Simulation summary

We ran ωB97X-D3(BJ) on the gas-phase reaction AlH(CH3)I + HI → AlHI2 + CH4 and found that its activation entropy at 298 K and 1 bar (from separated reactants, singlet path) is -149.4 J/(mol K) and its zero-point contribution to the activation enthalpy (from separated reactants, singlet path) is 2.3 kJ/mol.
When interstitially incorporated Zn in amorphous Ti42Si8N50 (starting positions at the largest voids, after relaxation, mean over sites) is calculated with RPBE on r2SCAN geometries (remark: not checked against measurements; a learned potential made the glass; the glass settled further at some sites), the solution energy (against bulk Zn) is 0.78 eV.
We ran rev-vdW-DF2 on the band of the antisymmetric Si-O stretch of O bonded to La and two Si (one mode per cell) at the reacting site after the step La-O-H* + HfCl4 → La-O-HfCl3* + HCl (earlier: LaCp3 binds at O-H and loses Cp as CpH, then H2O replaces the grafted group's Cp with OH, releasing CpH (twice)) on SiO2(101) (α-cristobalite, 4.9 single silanols/nm²) (simulation cell of 1.6 nm²) (remark: such values missed their lab check in r2SCAN+rVV10; the product may have lower forms) and found that its harmonic wavenumber is 1023 cm-1.
We ran r²SCAN on a Ge vacancy defect near the (001) Ge/HfO2 interface (7.5 Å inside the Ge from Ge/HfO2 interface 1 (top (001) face of Ge), site with 4 bonds to Ge) (remark: one site in one model; a nearby site is lower; a lower state of another sort isn't counted; not converged with the cell's size; the same calculation in HSE06 missed its lab check) and found that its transition level above valence band of Ge (0/-1) is 0.00 eV.